Calculated properties

- GaSc₃ [Pm-3m]: r2SCAN near-Fermi-level density of states (DOS, window half-width ≈ 0.2 eV) 1.663 states/eV per atom, avg. Fermi velocity v_F 2.012 10⁵ m/s, relative energy E_rel (reference: P63/mmc structure) 24.70 meV/atom
- SnTa₄C₂As [P-6m2]: r²SCAN-L near-Fermi-level density of states (DOS, window half-width ≈ 0.2 eV) 0.397 states/eV per atom
- PdNiCo₂ [P4/nmm], keeping the Co₂PtPd lattice: MS1 near-Fermi-level density of states (DOS, window half-width ≈ 0.2 eV) 0.743 states/eV per atom, spin polarization ratio near the Fermi energy -54.65 %, maximum site-projected spin moment 2.101 μB
- CrIn [Fd-3m]: LDA near-Fermi-level density of states (DOS, window half-width ≈ 0.2 eV) 0.726 states/eV per atom, avg. Fermi velocity v_F 3.834 10⁵ m/s, maximum site-projected spin moment 3.118 μB
- Zn2Al3 [P-3m1]: optB86b-vdW near-Fermi-level density of states (DOS, window half-width ≈ 0.2 eV) 0.381 states/eV per atom
- NbWSi2C4 [P3m1]: HSE06 near-Fermi-level density of states (DOS, window half-width ≈ 0.2 eV) 0.238 states/eV per atom
- AlPd₈ [C2/m], keeping the Au₈Al lattice: LDA (remark: doubtful) near-Fermi-level density of states (DOS, window half-width ≈ 0.2 eV) 1.316 states/eV per atom
- ZrTa2Zn3 [P4/mmm]: PBEsol near-Fermi-level density of states (DOS, window half-width ≈ 0.2 eV) 0.486 states/eV per atom
- AuNb₆Mo [Amm2]: LDA near-Fermi-level density of states (DOS, window half-width ≈ 0.2 eV) 0.855 states/eV per atom
- MgCr₄Mo [F-43m]: optPBE-vdW near-Fermi-level density of states (DOS, window half-width ≈ 0.2 eV) 0.481 states/eV per atom
- Cu₃Sr₂O₅ [Cmmm], biaxially strained by +2% in the (010) plane: r²SCAN+SOC near-Fermi-level density of states (DOS, window half-width ≈ 0.2 eV) 0.317 states/eV per atom, strain energy 5.276 meV/atom, average in-plane normal stress (+ tensile, − compressive) 3.160 GPa
- YRu2Li3 [P6/mmm]: HSE06 near-Fermi-level density of states (DOS, window half-width ≈ 0.2 eV) 0.395 states/eV per atom, spin polarization ratio near the Fermi energy -4.51 %, maximum site-projected spin moment 0.872 μB
- RuTa₃ [Pm-3n]: LAK near-Fermi-level density of states (DOS, window half-width ≈ 0.2 eV) 0.612 states/eV per atom
- VHf₂S₂Se₄ [Cm]: r²SCAN+D3(BJ) near-Fermi-level density of states (DOS, window half-width ≈ 0.2 eV) 0.365 states/eV per atom, spin polarization ratio near the Fermi energy 67.04 %, maximum site-projected spin moment 1.371 μB
- Al₂Fe₃Ge [P-3m1], keeping the Fe₃Al₂Si lattice: LDA near-Fermi-level density of states (DOS, window half-width ≈ 0.2 eV) 0.949 states/eV per atom, spin polarization ratio near the Fermi energy -15.55 %, maximum site-projected spin moment 0.189 μB
- W2PtAl3 [R-3m], on the lattice of Ta2PtAl3: HSEsol+SOC near-Fermi-level density of states (DOS, window half-width ≈ 0.2 eV) 0.381 states/eV per atom
- CoIr₂Zr [P4/mmm], (100) biaxial strain, ε_∥ = -3.6%, ε_⊥ = 0: PBEsol (remark: doubtful: the average over energy may be far from the value at the Fermi level itself, and can even change the other way) near-Fermi-level density of states (DOS, window half-width ≈ 0.2 eV) 0.788 states/eV per atom
- MoZr₄N₄ [I4/m], (001) biaxial strain, ε_∥ = +1.5%, ε_⊥ = 0: LDA near-Fermi-level density of states (DOS, window half-width ≈ 0.2 eV) 0.286 states/eV per atom
- Ag5Pd3 [Amm2], on the lattice of Ag5Cu3: r2SCAN near-Fermi-level density of states (DOS, window half-width ≈ 0.2 eV) 0.349 states/eV per atom
- C15 ZrCo2 [Fd-3m]: LDA near-Fermi-level density of states (DOS, window half-width ≈ 0.2 eV) 1.190 states/eV per atom
- NbSnPtS6 [P3m1], at 1 GPa: r²SCAN+rVV10 near-Fermi-level density of states (DOS, window half-width ≈ 0.2 eV) 0.256 states/eV per atom
- aluminium diboride [P6/mmm], keeping the MgB₂ lattice: HSE06 near-Fermi-level density of states (DOS, window half-width ≈ 0.2 eV) 0.123 states/eV per atom
- Ga₂La [P6/mmm], under uniaxial strain of +2% in the [1-100] direction: PBEsol+SOC near-Fermi-level density of states (DOS, window half-width ≈ 0.2 eV) 0.564 states/eV per atom, avg. Fermi velocity v_F 4.525 10⁵ m/s
- LaAgSe [P4/nmm]: MS2 near-Fermi-level density of states (DOS, window half-width ≈ 0.2 eV) 0.191 states/eV per atom